DFT results

Crystal; Theory; Interface dipole [eV]
Fm-3m Pt(111) on I-42d SiO2(101); r2SCAN+rVV10; -0.28